At the MACE-MPA-0 (machine-learned potential) level, La2Au4ZnGaIn2 (C222) shows a formation energy of -0.60 eV/atom.
At the r2SCAN level, SnO2 (No. 61) shows a static dielectric constant of 10.2. In the lab, SnO2 (P42/mnm) shows a static permittivity of 9 (ceramic).
According to PBEsol, Lu2MgO4 (No. 74) has a formation energy of -3.25 eV/atom.
According to PBEsol, Cd3HgS2Se2 (R3m) (+3.38% shear strain between [0001] and [11-20]) (remark: doubtful: the gap is so narrow that the bands may be crossed or inverted) has a calculated band gap of 0.05 eV.
At the GFN1-xTB (tight binding) level, SnGeSi6 (No. 6) (+2.25% shear strain between [100] and [001]) shows a lowest optical phonon at the zone centre (negative if imaginary) of 39.81 cm⁻¹.
According to WC, NbRbF3 (No. 221) (on the lattice of RbVF3) (remark: doubtful: a missing or small moment may come from starting with too little spin, or none) has a density of states within about 0.4 eV of the Fermi level of 0.831 states/eV per atom.
According to r²SCAN+D3(BJ), As2SeSBr2 (No. 6) has a volume of 26.1 Å³/atom.
According to r2SCAN, GaRhS (No. 31) has a volume of 16.2 Å³/atom.